DFT results

TiCu$_2$Cs$_2$GeS$_6$ (C2, No. 5); r2SCAN+rVV10; bulk modulus: 20 GPa
K$_3$SbO$_4$(10$\bar{1}$) slab (P$\bar{1}$, No. 2); r2SCAN+rVV10; surface energy: 0.5 J/m²
Re$_2$Mo$_3$Ba$_3$Cs$_2$O$_{20}$ (Cc, No. 9); DFT-r2SCAN; calculated band gap: 3.7 eV
holmium tetraboride (HoB$_4$) (P4/mbm, No. 127), H interstitial (H$_{i}$); DFT-r2SCAN (remark: 4f moments left out); binding energy of one added H atom: -0.49 eV; volume that one added H atom takes up: 1.8 Å³; change of the cell's net moment with one H atom added: 0.00 μB
Sc$_5$Zr$_{10}$HgB$_{28}$Bi (P3m1, No. 156); DFT-r2SCAN; formation energy: -1.0 eV per atom
lanthanum vanadate (LaVO$_4$) (I4$_1$/a, No. 88), H interstitial (H$_{i}$); r2SCAN, against HSE06's band edges; defect's donor level, below the conduction-band bottom: 1.42 eV; defect's acceptor level, above the valence-band top: 4.64 eV; defect's deepest level, from the nearer band edge: 1.42 eV; formation energy of interstitial H⁺ at the valence-band top, from H2 gas: -1.88 eV
YMoN2 (Pnma), (103) surface; DFT-r2SCAN (remark: on (103), next to Mo); barrier to splitting adsorbed CH4 in r2SCAN: 0.50 eV; barrier to splitting gaseous CH4 in r2SCAN: 0.41 eV; energy of CH4's fragments side by side in r2SCAN: -0.67 eV; transition-state energy for splitting CH4 in r2SCAN: 0.41 eV
Cr (Im-3m), (211) surface; DFT-r2SCAN; work function: 4.0 eV [experiment: Cr (Im-3m): work function = 4.6 eV (average value)]
Na2SiTeO6 (R3); r2SCAN+rVV10; formation energy: -2.0 eV per atom
Pt$_3$Rh$_2$OsNi$_2$Co (I4mm, No. 107); DFT-r2SCAN; shear modulus: 128 GPa; Young's modulus: 330 GPa
LiKO (P4/nmm, No. 129); r2SCAN+rVV10; bulk modulus: 50 GPa
Mg$_3$Y$_2$Ge$_3$O$_{12}$ (I4$_1$/acd, No. 142); DFT-HSE06; calculated band gap: 5.3 eV
CsNi4As2 (Cmmm); DFT-r2SCAN; bulk modulus: 57 GPa
MoNbC(01$\bar{1}$2) slab (P3m1, No. 156); DFT-r2SCAN; surface energy: 2.6 J/m²
BaZr5P6 (P-3m1); DFT-r2SCAN; volume: 21 Å³ per atom
ZnGa2SiP4 (I-42m); DFT-r2SCAN; volume: 20 Å³ per atom